Computed values

Crystal  Space group  System  Theory  Result
θ-Al2O3  C2/m  +2.4% uniaxial strain along [100], other dimensions held  r2SCAN  mean distance to the nearest neighbour 1.794 Å; shortest distance from Al to its first shell of neighbours 1.761 Å; longest distance from Al to its first shell of neighbours 2.006 Å
In5As4Sb  I-4  -  PBEsol  elastic constant C44 33.10 GPa; Poisson's ratio (Hill average) 0.296; Vickers hardness (empirical estimate) 3.757 GPa; longitudinal speed of sound in a polycrystal 3.906 km/s; transverse speed of sound in a polycrystal 2.103 km/s; elastic Debye temperature 226.5 K